Simulation summary

formula  symmetry  system  functional  remark  total energy with respect to the P-3m1 configuration with 33% unlike-atom pairs [meV atom⁻¹]
In3AsSb2  #164  ordered, space group P3m1, 17% unlike pairs  MACE-MPA-0 (machine-learned potential)  doubtful: a label or description may not fit the structure that was computed  0.022